Crystal	Symmetry	Case	Functional	Calculated energy gap [eV]
TiSiN	I41md	(001) biaxial strain, ε = +1.6%	DFT-PBE	0.00